First-principles data

Q: What does r2SCAN meta-GGA give for Pd₃Ti₂Zn (space group P4mm)?
A: The states at the Fermi level per eV per atom of its element (Ti 3d) is 1.04, the states at the Fermi level per eV per atom of its element (Pd 4d) is 0.14 and the states at the Fermi level per eV per atom of its element (Zn 3d) is 0.010.